DFT results

When Zr-site Nb in ZrPd7As2 (space group I4/mmm, No. 139) (1 in 5) is calculated with MACE-MPA-0 (machine-learned potential), the substitution energy is 1.78 eV.
We ran PBEsol on Zn-site Au in BaLa2ZnO5 (space group I4/mcm, No. 140) (1 in 4) and found that its substitution energy is 4.10 eV.
When Ag-site Cd (site 1 of 3) in Pt3Ag5 (space group R-3m, No. 166) (1 in 20) is calculated with HSE06, the substitution energy is -0.65 eV.
When Ge-site As (site 1 of 2) in SrMgRh2Ge2 (space group P4mm, No. 99) (1 in 8) is calculated with r2SCAN, the substitution energy is -0.22 eV.
When Nb substituting for Ta in a sheet of TaSe2 (1 in 12) is calculated with HSE06 (remark: doubtful: it includes the strain energy of another functional's geometry), the substitution energy is -0.66 eV.
We ran WC on Hg-site Au in Ag2HgSiS4 (space group Pmn21, No. 31) (1 in 4) (remark: doubtful: it includes the strain energy of another functional's geometry) and found that its substitution energy is 1.66 eV.
When Pt substituting for Ga in zinc-blende GaSb (space group F-43m) (1 in 16) is calculated with AM05 (remark: doubtful: it includes the strain energy of another functional's geometry), the substitution energy is 0.42 eV.
When Ir-site Pd in IrO2 (iridium oxide) (space group Pa-3, No. 205) (1 in 16) is calculated with PBEsol, the substitution energy is 0.96 eV.